First-principles data

According to r2SCAN+rVV10, rhombohedral CrBr3 (-0.5% biaxial strain in the (0001) plane) has a mean electron mass of 1.93 electron masses. According to GGA-PBE, ordered TlCl0.5Br0.5 (P4/mmm, No. 123) (remark: doubtful) has a mean electron mass of 0.23 electron masses. According to PET-OMat-S+D3(BJ) (machine-learned potential), B2AlN3 (R3, No. 146) has a volume of 7 Å³ per atom. At the GGA-PBEsol level, Ni2AuSn (Cmcm, No. 63) (+1.2% uniaxial strain along [100]) shows a volume of 14 Å³ per atom.